Calculated properties

an N vacancy near the interface of SiO2 on Si3N4, 6.2 Å into the amorphous Si3N4 from interface 2, at a site bonded to 3 Si
functional: HISS
remark: one site in one model; shallow levels aren't counted; a nearby site is lower; a lower state of another sort isn't counted; includes a wider rearrangement of the stack
energetically favored charge state with the Fermi level at the top of the valence band of amorphous Si<sub>3</sub>N<sub>4</sub>: 3 e
q at E<sub>F</sub> = E<sub>CBM</sub> of amorphous Si<sub>3</sub>N<sub>4</sub>: -4 e